DFT results

Compound & Space group & Method & Result \\
\hline
K$_{2}$Au$_{2}$SnS$_{4}$ & P$\bar{1}$ & r2SCAN+rVV10 & mean Bader charge (K) 0.84 e; mean Bader charge (Au) 0.03 e; mean Bader charge (Sn) 1.58 e; mean Bader charge (S) -0.83 e \\
lithium hexathiohypodiphosphate & P$\bar{3}$m1 & DFT (r2SCAN) & mean Bader charge (Li) 0.90 e; mean Bader charge (P) 1.33 e; mean Bader charge (S) -1.04 e \\